When ZnMgSiO4 (Imma) (ion: Mn2+, site: Mg) is calculated with r2SCAN+U, scaled to measurement, the r2SCAN+U-derived photon energy of Mn(II) emission is 1.51 eV.
We ran r2SCAN+U on CaMn3Si2O8 (Pmn21) and found that its B_0 is 118 GPa.
We ran GGA-PBEsol on BeIr2Si (P4/mmm) and found that its crystal density is 14.84 g/cm3, its E_compound − E_competing phases is 105 meV/atom and its density of states at the Fermi energy is 0.29 per eV per atom.
When BaH2 (Fm-3m) is calculated with HSE, the calculated electronic band gap is 2.27 eV.
We ran r²SCAN on Hf5Si3 (I4/mcm) and found that its B_0 is 145 GPa.
We ran GGA-PBEsol on the (110) surface of antiperovskite ZnNi3N (spin-paired calculation) and found that its surface formation energy is 2.04 J/m².
When Al2GaTe3 (Cmc21) is calculated with r2SCAN+D4, the net spin moment is 0.00 Bohr magnetons per atom.
We ran r2SCAN, with the LDA for the positron on NiW3B3 (Cmcm) and found that its bulk positron lifetime is 90 ps.
When the (001) surface of Cr2CuO7 (P21) is calculated with r2SCAN+U+rVV10, the surface formation energy is 0.24 J/m².
We ran r²SCAN on IrHfGe (Pnma) and found that its crystal density is 14.94 g/cm3, its E_compound − E_competing phases is -79 meV/atom, its cohesion energy is 6.68 eV per atom and its density of states at the Fermi energy is 0.58 per eV per atom.
We ran r²SCAN on the (010) surface of Au8Cu2Pd5Zr5 (P2/c) and found that its molecular H2 adsorption energy (DFT, r2SCAN) is -0.35 eV.
When MgCaTe2 (R-3m) is calculated with DD-RSH-CAM with spin-orbit coupling, the calculated electronic band gap is 2.38 eV.
We ran r²SCAN on the (10-10) surface of HfRb2Si3O9 (P63/m) and found that its E_vac − E_VBM is 6.27 eV.
When LaSc4GeN3 (Cmcm) is calculated with r²SCAN, the crystal density is 4.90 g/cm3, the E_compound − E_competing phases is 44 meV/atom, the cohesion energy is 5.95 eV per atom and the density of states at the Fermi energy is 0.33 per eV per atom.
When NbV4O4 (C2/m) is calculated with r²SCAN, the heat of formation is -1.87 eV per atom.
When ScGaHfSe4 (P21/m) is calculated with HSE, the calculated electronic band gap is 0.64 eV.
When Ba6SbB3O9 (I4/mcm) is calculated with HSE, the crystal density is 5.29 g/cm3 and the E_compound − E_competing phases is 50 meV/atom.
When the (11-20) surface of SnPdRhHf2As (R3m) is calculated with r²SCAN, the surface formation energy is 1.79 J/m².
We ran r²SCAN on Mg5RhPd5Pb (Pmmm) and found that its heat of formation is -0.59 eV per atom.
We ran revTPSS on Cd2Cu3Ge (P4132) and found that its mean atomic volume is 14.7 Å^3/atom.
We ran r2SCAN+rVV10 on ZnNiBa2 (R3m) and found that its net spin moment is 0.00 Bohr magnetons per atom.
We ran r²SCAN on OsRuTi2 (Fm-3m) and found that its heat of formation is -0.82 eV per atom.
We ran the study of a defect (r2SCAN+rVV10, along one configuration coordinate) on an As_Se center in AlCd2AgSe4 (I-42m) and found that its defect electron-phonon coupling strength (Huang-Rhys S) is 9.4 and its acceptor emission bandwidth at RT is 0.27 eV.
When the (0001) surface of Pt12Rh21Ta7 (P-6m2) is calculated with GGA-PBEsol, the surface formation energy is 1.48 J/m².